HgRbCs₂F₅ in Immm
functional: r2SCAN
mean electron mass: 0.69 m_e

LaTh3As4 in Cmmm
functional: r²SCAN+rVV10
volume: 27.4 Å³/atom

FeCrP₂O₈ in R3
functional: r²SCAN+U
shear modulus: 67.3 GPa
Young's modulus: 177 GPa
Poisson ratio: 0.32
density: 3.53 g/cm³
hydrostatic bulk modulus: 159 GPa
universal anisotropy index: 0.08

Cd₂SrCs₂O₄ in C2/m
functional: r2SCAN
electron density of states mass: 0.43 m_e
effective density of conduction states at 300 K: 7.1e+18 per cm³
distance to the next conduction band: 1.93 eV
hole mass: 3.0 m_e
hole density of states mass: 6.0 m_e
effective density of valence states at 300 K: 3.6e+20 per cm³

half-Heusler SnCoZr
functional: r2SCAN
reflectance (450 nm): 47 %
reflectance (550 nm): 47 %
reflectance (633 nm): 46 %
reflectance (650 nm): 47 %

K3CePu2O9 in Cm
functional: r2SCAN
net spin moment (with spin-orbit coupling): 4.73 μB per formula unit

Ga₂CrV₅ in P4̄m2
functional: r2SCAN
bulk modulus: 128 GPa

Al₂TaZr in Pnma
functional: r2SCAN
states at Fermi level with spin-orbit coupling: 0.42 per eV per atom
cohesive energy with spin-orbit coupling: 5.44 eV/atom

Bi₂Al₂Sc₅ in Cmce
functional: r2SCAN
electrons per atom (filled shells, Bi 6p): 4.0
band centre from the Fermi level (filled shells, Bi 6p): -2.69 eV

CoCu₂YSr₂O₇ in Fmmm
functional: r²SCAN+U
nearest neighbours (Co–O): 1.82 Å
nearest neighbours (Cu–O): 1.92 Å
nearest neighbours (Sr–O): 2.37 Å
nearest neighbours (Y–O): 2.38 Å

PdSr₂ in C2/m
functional: r²SCAN+rVV10
unscreened plasma energy of free electrons: 2.61 eV
least unscreened plasma energy over polarisations: 2.36 eV
lowest plasmon: 6.11 eV
plasmonic quality −ε1/ε2 at 633 nm: 0.62
sunlight absorbed by an opaque piece: 43 %
daylight through a 10 nm film: 49 %

Y₂LaSe₄ in Cmcm
functional: r²SCAN+rVV10
plasma frequency: 2.29 eV
rms Fermi velocity: 4.37 ×10⁵ m/s
resistivity times mean free path: 44.9 ×10⁻¹⁶ Ω m²
lowest plasma frequency: 1.45 eV
highest plasma frequency: 3.21 eV
resistivity times mean free path along best axis: 24.4 ×10⁻¹⁶ Ω m²

InZn₆Sr₁₂ in Im3̄
functional: r2SCAN
field gradient Vzz (Sr): 2.93 ×10²¹ V/m²
field gradient's asymmetry (Sr): 0.31
quadrupole coupling size (Sr): 21.6 MHz
highest NQR line (Sr): 3.57 MHz
field gradient Vzz (Zn): 3.58 ×10²¹ V/m²
field gradient's asymmetry (Zn): 0.70

CsPtO2 in Cmcm
functional: r²SCAN+rVV10
bulk modulus: 34 GPa

BaInF5 in P21/c
functional: r2SCAN
mean Bader basin volume (Ba): 23.8 Å³
mean Bader basin volume (In): 11.4 Å³
mean Bader basin volume (F): 15.6 Å³

Mn₂TlBr₆ in P3̄1m
functional: r²SCAN+U+rVV10
field gradient Vzz (Mn): 0.84 ×10²¹ V/m²
field gradient's asymmetry (Mn): 0.00
quadrupole coupling size (Mn): 6.67 MHz
highest NQR line (Mn): 2.00 MHz